{"formula": "CrMgSi2", "sg": "P4/mmm, tetragonal", "xc": "r²SCAN", "energy of formation [eV/atom]": 0.07}
{"formula": "Zr2CuSb3", "sg": "P-4m2", "xc": "r²SCAN", "energy of formation [eV/atom]": -0.53}